Fe2AlSi in P4/mmm, -3.6% biaxial strain in the (100) plane by MACE-MPA-0 (machine-learned potential) -> wavenumber of the lowest-lying optical phonon at the Brillouin zone centre (negative if imaginary) 208.6 1/cm
orthorhombic Fr3CsPt2H4 in Amm2 by DFT (PBEsol) -> relative permittivity εr (electronic contribution, averaged over directions) 5.639, zero-frequency electronic refractive index (directional average) 2.375
trigonal W2Si3C5 in P3m1 by HSE06 hybrid DFT -> wavenumber of the lowest-lying optical phonon at the Brillouin zone centre (negative if imaginary) 50.82 1/cm
hexagonal ZrNbMoN3 in P6_322 by DFT (PBEsol) -> compression modulus 314 GPa
CuPt in Pmma by EAM (force field) -> highest zone-center phonon frequency of the computed cell 240.5 1/cm
rhombohedral LaAuO2 in R-3m, at 4 GPa by HISS -> calculated smallest valence-to-conduction band gap at the same k-point 4.094 eV
hexagonal BaCdOPo in P6_3mc, (10-10) in-plane biaxial strain of +2.25% by r2SCAN meta-GGA (remark: doubtful) -> ε(0) 13.7
tetragonal GeSe2 in I-42d, (110) in-plane biaxial strain of +1.5% by HSE06 hybrid DFT -> calculated smallest valence-to-conduction band gap at the same k-point 2.771 eV; vs experimental value: unstrained GeSe2 (P21/c): band gap = 2.5 eV (crystalline)
tetragonal MgZr3 in I4/mmm, (001) in-plane biaxial strain of +1.5% by BEEF-vdW (remark: doubtful) -> ⟨vF⟩ 2.268 10⁵ m/s
bcc Ba by r2SCAN meta-GGA -> compression modulus 9 GPa; vs experimental value: bulk modulus = 10.5 GPa
rhombohedral Cd2InGa3O8 in R-3m by PET-OMAD-S (machine-learned potential) -> arithmetic mean of the Voigt and Reuss shear moduli 56.84 GPa, VRH Young's modulus 152.3 GPa, c11 237.5 GPa, c12 108.1 GPa, c13 110.3 GPa, c33 300.1 GPa
trigonal GaAl5N5P in P3m1, under biaxial strain of +3% in the (0001) plane, other dimensions fixed by DFT (PBEsol) -> mean nearest-neighbour distance 1.966 Å, shortest P–X distance (X in the first shell) 2.224 Å, largest P–ligand distance in the first coordination shell 2.428 Å
orthorhombic Al2In2PAsSb2 in Fmm2 by DFT-LDA -> calculated band gap 0.28 eV
rhombohedral TaV2MoO6 in R3 by r²SCAN+rVV10 (remark: doubtful) -> formation energy per atom -2.51 eV/atom
orthorhombic TlIn3Br4 in Cmmm by rev-vdW-DF2 (remark: doubtful) -> average electron effective mass 0.28 m₀
C2GeSi9 in P3m1 by HSE06 hybrid DFT (remark: without LO-TO splitting) -> highest optical phonon frequency at Γ 756 1/cm